Task: estimate the RPA@r2SCAN result for Mg2Cu3As [R-3m].
Answer: formation energy -0.16 eV per atom

Q: What does PBEsol give for La2Pd2O3N [Fmmm] (on the lattice of La2Ni2O3N)?
A: The lowest zone-center optical phonon frequency (negative if imaginary) is -381.0 cm⁻¹.

Task: estimate the HSE12 result for K2Li2ZrSe4 [C2/m] (remark: doubtful).
Answer: hole effective mass (harmonic mean over directions) 0.569 m0

Q: What does SevenNet-0 (machine-learned potential) give for Ge7STe6 [R-3m] (on the lattice of Sn7STe6) (remark: without LO-TO splitting)?
A: The ω_max(Γ) is 174 cm⁻¹.

Task: estimate the PET-MAD-S 1.6 (machine-learned potential) result for YRh2B2C [Fmmm].
Answer: cell volume per atom 12.3 Å3/atom

Task: estimate the vdW-DF-cx result for In2SbN [P-4m2] (remark: doubtful: it includes the strain energy of another functional's geometry).
Answer: enthalpy of mixing ΔH_mix from the F-43m end members InSb and InN 291.0 meV/atom

Q: What does r²SCAN give for HgScAu2Si2 [P-6m2] (+3% biaxial strain parallel to (0001))?
A: The calculated bandgap is 0.00 eV.

Q: What does MACE-MPA-0 (machine-learned potential) give for GaGeAs [R-3m]?
A: The lowest zone-center optical phonon frequency (negative if imaginary) is 42.32 cm⁻¹.

Task: estimate the PET-OMat-S+D3(BJ) (machine-learned potential) result for Cu2MgTiS2Se2 [Fmm2].
Answer: B0 74 GPa

Q: What does HSE03 give for SrFe2S4 [I4/m]?
A: The cell volume per atom is 23.8 Å3/atom.

Task: estimate the r²SCAN result for LaYInGe [Amm2].
Answer: cell volume per atom 27.8 Å3/atom

Task: estimate the r2SCAN+SOC result for HfCo3 [Pm-3m] (at the lattice parameters of HfIr3).
Answer: net spin moment 0.75 μB/atom
Experiment gives unstrained HfCo3 (C15, Fd-3m) a saturation moment per atom of 0.09 μB.

Q: What does HSE06 give for Li6Br2I3Cl [P1] (remark: doubtful: it includes the strain energy of another functional's geometry)?
A: The enthalpy of mixing ΔH_mix from the Imm2 end members Li3BrI2 and Li3BrCl2 is 6.897 meV/atom.

Q: What does HSE06 give for AlScIn2N4 [Cmmm]?
A: The mass density is 6.617 g cm⁻³, the average nearest-neighbor distance is 2.182 Å, the unit-cell parameter a is 6.326 Å, the lattice parameter b is 8.926 Å, the unit-cell edge length c is 3.179 Å and the ⟨d⟩ from the Al site to its 6 NNs is 2.172 Å.

Q: What does WC give for Rb3SeO4F [P-43m]?
A: The cell volume per atom is 21.1 Å3/atom.

Task: estimate the LDA result for cubic double perovskite strontium aluminum niobate (-1% biaxial strain parallel to (110)).
Answer: cell volume per atom 11.3 Å3/atom

Task: estimate the HSE06 result for dipotassium diselenide [P-6m2].
Answer: calculated bandgap 1.53 eV

Task: estimate the DD-RSH-CAM result for CsLiCu2Br4 [I222] (+1% uniaxial strain along [100], other dimensions held) (remark: doubtful: the differences between the cells may be largely numerical noise or rounding).
Answer: calculated bandgap 5.89 eV

Q: What does r²SCAN give for indium(I) tetrafluoroborate [I-42m]?
A: The formation energy is -2.70 eV per atom.

Q: What does HSE06 give for Ba2InPO6 [Fm-3m] (+2.25% biaxial strain in the (001) plane, other dimensions held) (remark: without LO-TO splitting)?
A: The ω_max(Γ) is 725 cm⁻¹.

Q: What does r2SCAN+SOC give for Sn2Pb3Si3 [Amm2] (remark: doubtful: the cell and its end members may not have kept one structure)?
A: The enthalpy of mixing ΔH_mix from the Amm2 end members Sn5Si3 and Pb5Si3 is 42.12 meV/atom.

Q: What does PBEsol on HSE06 bands + spin-orbit coupling give for GaAl2BP4 [Pmm2] (under 1.5 GPa pressure)?
A: The directionally averaged hole mobility at 300 K is 336.6 cm²/Vs.

Q: What does PBEsol give for BeGaAlSe4 [I-4] (+1.6% biaxial strain parallel to (001))?
A: The lowest zone-center optical phonon frequency (negative if imaginary) is 90.90 cm⁻¹.

Task: estimate the PBEsol result for MgYLu2O [P4/mmm].
Answer: calculated bandgap 0.00 eV